Simulation summary

Within r2SCAN, the (112̄0) surface of Ta₉Ir₈AuGa₂Ge₇ (No. 156) is found to have an E_vac − E_F of 4.45 eV. Within r²SCAN+rVV10, the (310) surface of Sc₂TcNi (No. 225) (ISPIN = 1) is found to have an E_vac − E_F of 3.47 eV. Within r2SCAN, the (011̄2) surface of Li₂InAl (No. 166) is found to have an E_vac − E_F of 3.19 eV. Within r2SCAN, the (213̄0) surface of MoZn₂ (No. 194) is found to have an E_vac − E_F of 4.26 eV. The (001) surface of MgHf₃S₆ (No. 141) was studied in r²SCAN+rVV10, where its E_vac − E_F equals 4.11 eV. Within PBEsol, the (10-10) surface of Sc2Nb2SnC3 (P63/mmc) is found to have an E_vac − E_F of 3.45 eV. The (001) surface of B11 TiCu was studied in r2SCAN, where its E_vac − E_F equals 4.50 eV. The (13-2) surface of Pd3CuZn5 (C2/m) was studied in r2SCAN, where its E_vac − E_F equals 4.71 eV. The (110) surface of CaMnB₄ (No. 65) was studied in r2SCAN, where its E_vac − E_F equals 3.90 eV. Within r²SCAN+rVV10, the (111) surface of PdO₂ (No. 205) is found to have an E_vac − E_F of 7.27 eV. The (133) surface of BaGa₂Si₄ (No. 70) was studied in r2SCAN, where its E_vac − E_F equals 3.94 eV. Within r2SCAN, the (101̄2) surface of ZrTaB₄ (No. 191) is found to have an E_vac − E_F of 4.28 eV.